Simulation summary

* 4H-SiC (space group P63mc), Cu on Si's site, 4H polytype, charge 0, spin 3/2, on the hexagonal site of Si, about C3v symmetry, nucleus: Cu with 4 C at 2.01 to 2.02 Å, part of the defect and with the most spin: HSE06 Voronoi atomic spin population ρ 0.678 electrons, Ns↑ − Ns↓ in the atom's PAW sphere -0.012 electrons, atomic p spin population ρp (PAW sphere) 0.102 electrons, d-orbital spin population in the atom's PAW sphere 0.470 electrons
* diamond cubic Si (space group Fd-3m, cubic), As on a lattice site adjacent to a Si vacancy (As_Si–Vac_Si), charge 0, spin 1/2, about Cs symmetry, nucleus: Si with 4 Si at 2.35 to 2.36 Å, 3.83 Å from the atom with the most spin, mean of 2 alike: HSE06 Voronoi atomic spin population ρ 0.037 electrons, Ns↑ − Ns↓ in the atom's PAW sphere 0.003 electrons, atomic p spin population ρp (PAW sphere) 0.013 electrons, d-orbital spin population in the atom's PAW sphere 0.001 electrons
* monoclinic HfO2 (space group P21/c), interstitial Ni, charge +1, spin 1/2, about Ci symmetry, nucleus: Hf with 7 O at 2.03 to 2.28 Å, 4.72 Å from the atom with the most spin, mean of 2 alike: HSE06 Voronoi atomic spin population ρ -0.001 electrons, d-orbital spin population in the atom's PAW sphere -0.001 electrons
* α-quartz SiO2, C replacing O adjacent to Mg replacing Si (C_O–Mg_Si), charge -1, spin 1/2, about C1 symmetry, nucleus: Si with 4 O at 1.60 to 1.63 Å, 2.9 Å from the atom with the most spin: HSE06 Voronoi atomic spin population ρ 0.011 electrons, Ns↑ − Ns↓ in the atom's PAW sphere 0.001 electrons, atomic p spin population ρp (PAW sphere) 0.004 electrons, d-orbital spin population in the atom's PAW sphere 0.004 electrons